DFT results

formula	symmetry	functional	result
La5RuGe2	Pbam	r2SCAN	electrons per atom (filled shells, La 5d) 2.1; band centre from the Fermi level (filled shells, La 5d) -1.74 eV; electrons per atom (filled shells, La 4f) 0.2; band centre from the Fermi level (filled shells, La 4f) -1.46 eV; electrons per atom (filled shells, Ru 4d) 7.4; band centre from the Fermi level (filled shells, Ru 4d) -2.24 eV
PdZnAl4	I41/amd	r2SCAN	electrons per atom (filled shells, Pd 4d) 9.3; band centre from the Fermi level (filled shells, Pd 4d) -4.53 eV; electrons per atom (filled shells, Zn 3d) 9.9; band centre from the Fermi level (filled shells, Zn 3d) -8.08 eV; electrons per atom (filled shells, Al 3p) 2.2; band centre from the Fermi level (filled shells, Al 3p) -3.51 eV
BaSr3Pt	I4mm	r2SCAN+rVV10	electrons per atom (filled shells, Ba 5p) 6.0; band centre from the Fermi level (filled shells, Ba 5p) -14.41 eV; electrons per atom (filled shells, Pt 5d) 9.6; band centre from the Fermi level (filled shells, Pt 5d) -3.07 eV
LaScNi2Al4	Amm2	r2SCAN	electrons per atom (filled shells, Ni 3d) 8.9; band centre from the Fermi level (filled shells, Ni 3d) -2.22 eV; electrons per atom (filled shells, Al 3p) 2.3; band centre from the Fermi level (filled shells, Al 3p) -2.95 eV
La3NiGe3	C2/m	r2SCAN	electrons per atom (filled shells, Ge 4s) 1.4; band centre from the Fermi level (filled shells, Ge 4s) -8.34 eV; electrons per atom (filled shells, Ge 4p) 2.8; band centre from the Fermi level (filled shells, Ge 4p) -2.35 eV
Tm5Bi3	Pnma	r2SCAN+rVV10	electrons per atom (filled shells, Tm 5d) 2.2; band centre from the Fermi level (filled shells, Tm 5d) -2.01 eV; electrons per atom (filled shells, Bi 6s) 1.5; band centre from the Fermi level (filled shells, Bi 6s) -11.64 eV; electrons per atom (filled shells, Bi 6p) 3.7; band centre from the Fermi level (filled shells, Bi 6p) -3.27 eV
K3Ga3As4	Pnna	r2SCAN+rVV10	electrons per atom (filled shells, K 3p) 6.0; band centre from the valence band top (filled shells, K 3p) -14.43 eV; electrons per atom (filled shells, Ga 4s) 1.1; band centre from the valence band top (filled shells, Ga 4s) -6.40 eV; electrons per atom (filled shells, Ga 4p) 1.9; electrons per atom (filled shells, As 4s) 1.6
C6H8F5NS	P-1	r2SCAN+rVV10	electrons per atom (filled shells, S 3p) 1.8; band centre from the valence band top (filled shells, S 3p) -6.53 eV; electrons per atom (filled shells, F 2p) 5.4; band centre from the valence band top (filled shells, F 2p) -3.81 eV
SrAgGa2	Cmcm	r2SCAN	electrons per atom (filled shells, Ag 4d) 9.8; band centre from the Fermi level (filled shells, Ag 4d) -5.02 eV; electrons per atom (filled shells, Ga 4s) 1.3; band centre from the Fermi level (filled shells, Ga 4s) -6.14 eV; electrons per atom (filled shells, Ga 4p) 2.5; band centre from the Fermi level (filled shells, Ga 4p) -2.35 eV
K2LaCeTe4	P2/m	r2SCAN+rVV10	electrons per atom (filled shells, K 3p) 6.0; band centre from the valence band top (filled shells, K 3p) -14.14 eV; electrons per atom (filled shells, La 5d) 1.8; electrons per atom (filled shells, La 4f) 0.2; band centre from the valence band top (filled shells, La 4f) -1.48 eV; electrons per atom (filled shells, Ce 5d) 1.8
U3NiRu2Al3	P-62m	r2SCAN	electrons per atom (filled shells, Ru 4d) 7.2; band centre from the Fermi level (filled shells, Ru 4d) -2.69 eV; electrons per atom (filled shells, Al 3p) 1.9; band centre from the Fermi level (filled shells, Al 3p) -2.87 eV
Al2SbSe4	P4/nnc	r2SCAN+rVV10	electrons per atom (filled shells, Al 3p) 1.7; electrons per atom (filled shells, Sb 5s) 1.9; band centre from the valence band top (filled shells, Sb 5s) -7.83 eV; electrons per atom (filled shells, Sb 5p) 2.6; band centre from the valence band top (filled shells, Sb 5p) -2.72 eV; electrons per atom (filled shells, Se 4p) 4.6
Au3Sn2	P-3m1	r2SCAN	electrons per atom (filled shells, Au 5d) 9.7; band centre from the Fermi level (filled shells, Au 5d) -4.90 eV; electrons per atom (filled shells, Sn 5s) 1.7; band centre from the Fermi level (filled shells, Sn 5s) -7.19 eV; electrons per atom (filled shells, Sn 5p) 2.6; band centre from the Fermi level (filled shells, Sn 5p) -3.81 eV
VFeRuZn	F-43m	r2SCAN	electrons per atom (filled shells, V 3d) 3.9; band centre from the Fermi level (filled shells, V 3d) -2.19 eV; electrons per atom (filled shells, Fe 3d) 6.8; band centre from the Fermi level (filled shells, Fe 3d) -2.69 eV; electrons per atom (filled shells, Ru 4d) 7.6; band centre from the Fermi level (filled shells, Ru 4d) -2.78 eV
SrCu4Sb2	R-3m	r2SCAN	electrons per atom (filled shells, Cu 3d) 9.8; band centre from the Fermi level (filled shells, Cu 3d) -3.21 eV; electrons per atom (filled shells, Sb 5s) 1.7; band centre from the Fermi level (filled shells, Sb 5s) -10.12 eV; electrons per atom (filled shells, Sb 5p) 4.4; band centre from the Fermi level (filled shells, Sb 5p) -3.49 eV
CsBeVTe3	P21/m	r2SCAN+rVV10	electrons per atom (filled shells, Cs 5p) 6.0; band centre from the valence band top (filled shells, Cs 5p) -9.29 eV; electrons per atom (filled shells, V 3d) 3.8; band centre from the valence band top (filled shells, V 3d) -1.44 eV; electrons per atom (filled shells, Te 5s) 1.7; band centre from the valence band top (filled shells, Te 5s) -11.10 eV
C11H12O4	Cc	r2SCAN+rVV10	electrons per atom (filled shells, C 2p) 2.7; band centre from the valence band top (filled shells, C 2p) -5.83 eV; electrons per atom (filled shells, H 1s) 0.7; band centre from the valence band top (filled shells, H 1s) -6.28 eV; electrons per atom (filled shells, O 2p) 4.4; band centre from the valence band top (filled shells, O 2p) -5.23 eV
Ca3Pd3Al8	C2/m	r2SCAN	electrons per atom (filled shells, Pd 4d) 9.4; band centre from the Fermi level (filled shells, Pd 4d) -3.92 eV; electrons per atom (filled shells, Al 3p) 2.4; band centre from the Fermi level (filled shells, Al 3p) -3.05 eV
Mn2FeAs2	Ibam	r2SCAN	electrons per atom (filled shells, Mn 3d) 5.4; band centre from the Fermi level (filled shells, Mn 3d) -3.66 eV; electrons per atom (filled shells, Fe 3d) 6.8; band centre from the Fermi level (filled shells, Fe 3d) -3.00 eV; electrons per atom (filled shells, As 4s) 1.7; band centre from the Fermi level (filled shells, As 4s) -11.66 eV
LaFeC2	Cc	r2SCAN	electrons per atom (filled shells, La 5d) 2.0; band centre from the Fermi level (filled shells, La 5d) -3.39 eV; electrons per atom (filled shells, La 4f) 0.2; band centre from the Fermi level (filled shells, La 4f) -2.15 eV; electrons per atom (filled shells, Fe 3d) 6.6; band centre from the Fermi level (filled shells, Fe 3d) -2.26 eV
Ca2PtZn2	C2/c	r2SCAN	electrons per atom (filled shells, Pt 5d) 9.4; band centre from the Fermi level (filled shells, Pt 5d) -3.15 eV; electrons per atom (filled shells, Zn 3d) 10; band centre from the Fermi level (filled shells, Zn 3d) -7.45 eV
YHf2P3	Immm	r2SCAN	electrons per atom (filled shells, Y 4d) 2.2; electrons per atom (filled shells, Hf 5d) 3.0; electrons per atom (filled shells, P 3p) 3.9; band centre from the Fermi level (filled shells, P 3p) -4.02 eV
SrLaPd2P2	P63/mmc	r2SCAN	electrons per atom (filled shells, La 5d) 2.0; electrons per atom (filled shells, La 4f) 0.2; band centre from the Fermi level (filled shells, La 4f) -1.86 eV; electrons per atom (filled shells, Pd 4d) 9.3; band centre from the Fermi level (filled shells, Pd 4d) -3.26 eV; electrons per atom (filled shells, P 3p) 4.1
Ca2PdZn4Si3	P-4m2	r2SCAN	electrons per atom (filled shells, Pd 4d) 9.5; band centre from the Fermi level (filled shells, Pd 4d) -3.07 eV; electrons per atom (filled shells, Zn 3d) 10; band centre from the Fermi level (filled shells, Zn 3d) -7.69 eV; electrons per atom (filled shells, Si 3p) 4.0; band centre from the Fermi level (filled shells, Si 3p) -2.95 eV
Rb2LiCrO4	Fddd	r2SCAN+U	electrons per atom (filled shells, Rb 4p) 6.0; band centre from the valence band top (filled shells, Rb 4p) -11.51 eV; electrons per atom (filled shells, Cr 3d) 4.0; band centre from the valence band top (filled shells, Cr 3d) -5.01 eV; electrons per atom (filled shells, O 2p) 5.0; band centre from the valence band top (filled shells, O 2p) -3.88 eV
YRuRhB2	I-4m2	r2SCAN	electrons per atom (filled shells, Y 4d) 1.8; band centre from the Fermi level (filled shells, Y 4d) -2.93 eV; electrons per atom (filled shells, Ru 4d) 7.3; band centre from the Fermi level (filled shells, Ru 4d) -3.06 eV; electrons per atom (filled shells, Rh 4d) 8.1; band centre from the Fermi level (filled shells, Rh 4d) -3.60 eV
Cu3Au7	C2/m	r2SCAN	electrons per atom (filled shells, Cu 3d) 9.8; band centre from the Fermi level (filled shells, Cu 3d) -2.35 eV; electrons per atom (filled shells, Au 5d) 9.8; band centre from the Fermi level (filled shells, Au 5d) -4.62 eV
CoPtCrO6	C2/c	r2SCAN+U	electrons per atom (filled shells, Co 3d) 6.9; band centre from the Fermi level (filled shells, Co 3d) -4.57 eV; electrons per atom (filled shells, Pt 5d) 7.4; band centre from the Fermi level (filled shells, Pt 5d) -4.63 eV; electrons per atom (filled shells, Cr 3d) 4.0; band centre from the Fermi level (filled shells, Cr 3d) -3.27 eV
ThHg2Cd	Fm-3m	r2SCAN	electrons per atom (filled shells, Th 6d) 3.6; band centre from the Fermi level (filled shells, Th 6d) -2.68 eV; electrons per atom (filled shells, Th 5f) 0.6; band centre from the Fermi level (filled shells, Th 5f) -1.52 eV; electrons per atom (filled shells, Hg 5d) 9.8; band centre from the Fermi level (filled shells, Hg 5d) -7.94 eV
CuNpO2(TeO3)2	P-1	r2SCAN+U+rVV10	electrons per atom (filled shells, Te 5s) 1.4; band centre from the valence band top (filled shells, Te 5s) -7.94 eV; electrons per atom (filled shells, Te 5p) 1.8; band centre from the valence band top (filled shells, Te 5p) -4.27 eV; electrons per atom (filled shells, O 2p) 4.8; band centre from the valence band top (filled shells, O 2p) -2.76 eV
Sc6Ru7Ga16	Fm-3m	r2SCAN	electrons per atom (filled shells, Ga 4p) 2.1; band centre from the Fermi level (filled shells, Ga 4p) -3.50 eV
La6CoPdPt2	R3	r2SCAN	electrons per atom (filled shells, La 5d) 2.1; band centre from the Fermi level (filled shells, La 5d) -1.96 eV; electrons per atom (filled shells, La 4f) 0.2; band centre from the Fermi level (filled shells, La 4f) -2.00 eV; electrons per atom (filled shells, Co 3d) 8.0; band centre from the Fermi level (filled shells, Co 3d) -1.54 eV